DFT results

compound & symmetry & case & theory & remark & result \\
\hline
tetragonal Ba2Bi2O5 & P4/mmm & valence-band holes & r2SCAN+SOC & The undoped crystal's own electrons and holes change the coefficient by 10 μV/K or more up to 10²⁰ per cm³ at 300 K, up to 10²⁰ at 600 K and up to 10²⁰ at 900 K, and the second set's often at heavier doping and lower temperature too. Those values, of which some even have their sign reversed, hang on the overlap, and on giving electrons and holes the same relaxation time. r2SCAN can close a real gap. HSE06 gives these bands no gap & S (600 K, doping 1e+18 cm⁻³) -25 μV/K; S (600 K, doping 1e+19 cm⁻³) -25 μV/K; S (600 K, doping 1e+20 cm⁻³) -21 μV/K; S (600 K, doping 1e+21 cm⁻³) 22 μV/K \\
CaMg3(CO3)4 & R32 & electrons & HSE06+SOC & - & S (600 K, doping 1e+18 cm⁻³) -689 μV/K; S (600 K, doping 1e+19 cm⁻³) -491 μV/K; S (600 K, doping 1e+20 cm⁻³) -296 μV/K; S (600 K, doping 1e+21 cm⁻³) -125 μV/K \\
rhombohedral In2(CN2)3 & R-3c & free carriers (electrons) & HSE06+SOC & - & S (600 K, doping 1e+18 cm⁻³) -568 μV/K; S (600 K, doping 1e+19 cm⁻³) -371 μV/K; S (600 K, doping 1e+20 cm⁻³) -184 μV/K; S (600 K, doping 1e+21 cm⁻³) -57 μV/K \\
monoclinic LaMoN3 & C2/c & free carriers (electrons) & HSE06+SOC & - & S (600 K, doping 1e+18 cm⁻³) -734 μV/K; S (600 K, doping 1e+19 cm⁻³) -536 μV/K; S (600 K, doping 1e+20 cm⁻³) -338 μV/K; S (600 K, doping 1e+21 cm⁻³) -146 μV/K \\
WMo2Se6 & P3m1 & holes & r2SCAN+SOC & The undoped crystal's own electrons and holes change the coefficient by 10 μV/K or more up to 10¹⁸ per cm³ at 900 K, and the second set's often at heavier doping and lower temperature too. Those values hang on the gap, and on giving electrons and holes the same relaxation time. r2SCAN usually makes a gap too narrow. HSE06 gives these bands a gap of 1.31 eV & S (600 K, doping 1e+18 cm⁻³) 576 μV/K; S (600 K, doping 1e+19 cm⁻³) 380 μV/K; S (600 K, doping 1e+20 cm⁻³) 192 μV/K; S (600 K, doping 1e+21 cm⁻³) 70 μV/K \\
orthorhombic ScSnSe3 & Cmc2_1 & free carriers (electrons) & HSE06+SOC & - & S (600 K, doping 1e+18 cm⁻³) 3 μV/K; S (600 K, doping 1e+19 cm⁻³) 3 μV/K; S (600 K, doping 1e+20 cm⁻³) 4 μV/K; S (600 K, doping 1e+21 cm⁻³) 6 μV/K \\
tetragonal Ta2Rh2GaSb & I-42d & free carriers (electrons) & r2SCAN+SOC & The undoped crystal's own electrons and holes change the coefficient by 10 μV/K or more up to 10¹⁸ per cm³ at 900 K, and the second set's often at heavier doping and lower temperature too. Those values hang on the gap, and on giving electrons and holes the same relaxation time. HSE06 gives these bands a gap of 1.27 eV & S (600 K, doping 1e+18 cm⁻³) -548 μV/K; S (600 K, doping 1e+19 cm⁻³) -352 μV/K; S (600 K, doping 1e+20 cm⁻³) -174 μV/K; S (600 K, doping 1e+21 cm⁻³) -46 μV/K \\
tetragonal CuN3 & I4_1/amd & valence-band holes & HSE06+SOC & - & S (600 K, doping 1e+18 cm⁻³) 624 μV/K; S (600 K, doping 1e+19 cm⁻³) 426 μV/K; S (600 K, doping 1e+20 cm⁻³) 236 μV/K; S (600 K, doping 1e+21 cm⁻³) 96 μV/K \\
tetragonal Ti2Pt2GaSb & I-42d & valence-band holes & HSE06+SOC & - & S (600 K, doping 1e+18 cm⁻³) 723 μV/K; S (600 K, doping 1e+19 cm⁻³) 525 μV/K; S (600 K, doping 1e+20 cm⁻³) 328 μV/K; S (600 K, doping 1e+21 cm⁻³) 143 μV/K \\
orthorhombic BaNiC2 & Amm2 & free carriers (electrons) & r2SCAN+SOC & The undoped crystal's own electrons and holes change the coefficient by 10 μV/K or more up to 10¹⁸ per cm³ at 300 K, up to 10¹⁹ at 600 K and up to 10²⁰ at 900 K, and the second set's often at heavier doping and lower temperature too. Those values hang on the gap, and on giving electrons and holes the same relaxation time. r2SCAN usually makes a gap too narrow. HSE06 gives these bands a gap of 0.77 eV & S (600 K, doping 1e+18 cm⁻³) -102 μV/K; S (600 K, doping 1e+19 cm⁻³) -261 μV/K; S (600 K, doping 1e+20 cm⁻³) -334 μV/K; S (600 K, doping 1e+21 cm⁻³) -155 μV/K \\
orthorhombic Sr2GeO4 & Fddd & valence-band holes & HSE06+SOC & - & S (600 K, doping 1e+18 cm⁻³) 781 μV/K; S (600 K, doping 1e+19 cm⁻³) 583 μV/K; S (600 K, doping 1e+20 cm⁻³) 384 μV/K; S (600 K, doping 1e+21 cm⁻³) 186 μV/K \\
Sr2MgH6 & P-3m1 & holes & r2SCAN+SOC & - & S (600 K, doping 1e+18 cm⁻³) 686 μV/K; S (600 K, doping 1e+19 cm⁻³) 488 μV/K; S (600 K, doping 1e+20 cm⁻³) 291 μV/K; S (600 K, doping 1e+21 cm⁻³) 106 μV/K \\
tetragonal BaZnAsF & P4/nmm & free carriers (electrons) & HSE06+SOC & - & S (600 K, doping 1e+18 cm⁻³) -459 μV/K; S (600 K, doping 1e+19 cm⁻³) -265 μV/K; S (600 K, doping 1e+20 cm⁻³) -91 μV/K \\
Y3Cu3Sb4 & I-43d & holes & HSE06+SOC & - & S (600 K, doping 1e+18 cm⁻³) 302 μV/K; S (600 K, doping 1e+19 cm⁻³) 424 μV/K; S (600 K, doping 1e+20 cm⁻³) 238 μV/K; S (600 K, doping 1e+21 cm⁻³) 85 μV/K \\
monoclinic MgZn2TeO6 & C2/c & free carriers (electrons) & HSE06+SOC & - & S (600 K, doping 1e+18 cm⁻³) -443 μV/K; S (600 K, doping 1e+19 cm⁻³) -250 μV/K; S (600 K, doping 1e+20 cm⁻³) -91 μV/K \\
triclinic MgNb4O10 & P1 & free carriers (electrons) & r2SCAN+SOC & The undoped crystal's own electrons and holes change the coefficient by 10 μV/K or more up to 10¹⁹ per cm³ at 600 K and up to 10²⁰ at 900 K, and the second set's often at heavier doping and lower temperature too. Those values hang on the gap, and on giving electrons and holes the same relaxation time. r2SCAN usually makes a gap too narrow. HSE06 gives these bands a gap of 1.26 eV & S (600 K, doping 1e+18 cm⁻³) -304 μV/K; S (600 K, doping 1e+19 cm⁻³) -455 μV/K; S (600 K, doping 1e+20 cm⁻³) -291 μV/K; S (600 K, doping 1e+21 cm⁻³) -111 μV/K \\
tetragonal BaAu2Te2 & I4_1/amd & free carriers (electrons) & HSE06+SOC & - & S (600 K, doping 1e+18 cm⁻³) -521 μV/K; S (600 K, doping 1e+19 cm⁻³) -325 μV/K; S (600 K, doping 1e+20 cm⁻³) -144 μV/K \\
orthorhombic Pb3O4 & Pbam & free carriers (electrons) & r2SCAN+SOC & - & S (600 K, doping 1e+18 cm⁻³) -575 μV/K; S (600 K, doping 1e+19 cm⁻³) -378 μV/K; S (600 K, doping 1e+20 cm⁻³) -192 μV/K; S (600 K, doping 1e+21 cm⁻³) -63 μV/K \\
orthorhombic Sn3O4 & Pbam & free carriers (electrons) & r2SCAN+SOC & - & S (600 K, doping 1e+18 cm⁻³) -684 μV/K; S (600 K, doping 1e+19 cm⁻³) -486 μV/K; S (600 K, doping 1e+20 cm⁻³) -290 μV/K; S (600 K, doping 1e+21 cm⁻³) -106 μV/K \\
Sr8Cu3In4N5 & Immm & holes & r2SCAN+SOC & The undoped crystal's own electrons and holes change the coefficient by 10 μV/K or more up to 10²⁰ per cm³ at 300 K, up to 10²⁰ at 600 K and up to 10²¹ at 900 K, and the second set's often at heavier doping and lower temperature too. Those values, of which some even have their sign reversed, hang on the overlap, and on giving electrons and holes the same relaxation time. r2SCAN can close a real gap & S (600 K, doping 1e+18 cm⁻³) -2 μV/K; S (600 K, doping 1e+19 cm⁻³) -1 μV/K; S (600 K, doping 1e+20 cm⁻³) 1 μV/K; S (600 K, doping 1e+21 cm⁻³) 27 μV/K \\
cubic CaSnF6 & Fm-3m & free carriers (electrons) & r2SCAN+SOC & - & S (600 K, doping 1e+18 cm⁻³) -546 μV/K; S (600 K, doping 1e+19 cm⁻³) -349 μV/K; S (600 K, doping 1e+20 cm⁻³) -165 μV/K; S (600 K, doping 1e+21 cm⁻³) -46 μV/K \\
Ca3Ti2O7 & I4/mmm & electrons & r2SCAN+SOC & - & S (600 K, doping 1e+18 cm⁻³) -604 μV/K; S (600 K, doping 1e+19 cm⁻³) -407 μV/K; S (600 K, doping 1e+20 cm⁻³) -215 μV/K; S (600 K, doping 1e+21 cm⁻³) -55 μV/K \\
orthorhombic ordered Mg0.5Zn0.5Se & Pmc2_1 & free carriers (electrons) & r2SCAN+SOC & - & S (600 K, doping 1e+18 cm⁻³) -366 μV/K; S (600 K, doping 1e+19 cm⁻³) -180 μV/K; S (600 K, doping 1e+20 cm⁻³) -56 μV/K \\
Rb2Pt(CN)4 & Imma & electrons & HSE06+SOC & - & S (600 K, doping 1e+18 cm⁻³) -593 μV/K; S (600 K, doping 1e+19 cm⁻³) -396 μV/K; S (600 K, doping 1e+20 cm⁻³) -213 μV/K; S (600 K, doping 1e+21 cm⁻³) -55 μV/K \\
antiperovskite K3AuO & - & free carriers (electrons) & HSE06+SOC & - & S (600 K, doping 1e+18 cm⁻³) -575 μV/K; S (600 K, doping 1e+19 cm⁻³) -378 μV/K; S (600 K, doping 1e+20 cm⁻³) -191 μV/K; S (600 K, doping 1e+21 cm⁻³) -61 μV/K \\
tetragonal Mg2Cd3TeS4 & I-4m2 & free carriers (electrons) & r2SCAN+SOC & - & S (600 K, doping 1e+18 cm⁻³) -376 μV/K; S (600 K, doping 1e+19 cm⁻³) -190 μV/K; S (600 K, doping 1e+20 cm⁻³) -62 μV/K \\
monoclinic InSnF3 & Cm & free carriers (electrons) & r2SCAN+SOC & - & S (600 K, doping 1e+18 cm⁻³) -693 μV/K; S (600 K, doping 1e+19 cm⁻³) -495 μV/K; S (600 K, doping 1e+20 cm⁻³) -300 μV/K; S (600 K, doping 1e+21 cm⁻³) -125 μV/K \\
tetragonal Ba2SrTi2O7 & I4/mmm & free carriers (electrons) & HSE06+SOC & - & S (600 K, doping 1e+18 cm⁻³) -594 μV/K; S (600 K, doping 1e+19 cm⁻³) -397 μV/K; S (600 K, doping 1e+20 cm⁻³) -206 μV/K; S (600 K, doping 1e+21 cm⁻³) -51 μV/K \\
Y2TiMoO8 & I-4 & electrons & HSE06+SOC & - & S (600 K, doping 1e+18 cm⁻³) -756 μV/K; S (600 K, doping 1e+19 cm⁻³) -558 μV/K; S (600 K, doping 1e+20 cm⁻³) -360 μV/K; S (600 K, doping 1e+21 cm⁻³) -165 μV/K \\
orthorhombic Sr2Nb2O7 & Cmcm & valence-band holes & HSE06+SOC & - & S (600 K, doping 1e+18 cm⁻³) 782 μV/K; S (600 K, doping 1e+19 cm⁻³) 583 μV/K; S (600 K, doping 1e+20 cm⁻³) 385 μV/K; S (600 K, doping 1e+21 cm⁻³) 190 μV/K \\
monoclinic MoO3 & Pc & free carriers (electrons) & HSE06+SOC & - & S (600 K, doping 1e+18 cm⁻³) -762 μV/K; S (600 K, doping 1e+19 cm⁻³) -564 μV/K; S (600 K, doping 1e+20 cm⁻³) -367 μV/K; S (600 K, doping 1e+21 cm⁻³) -180 μV/K \\
tetragonal Li4UO5 & I4/m & valence-band holes & HSE06+SOC & - & S (600 K, doping 1e+18 cm⁻³) 780 μV/K; S (600 K, doping 1e+19 cm⁻³) 582 μV/K; S (600 K, doping 1e+20 cm⁻³) 385 μV/K; S (600 K, doping 1e+21 cm⁻³) 199 μV/K \\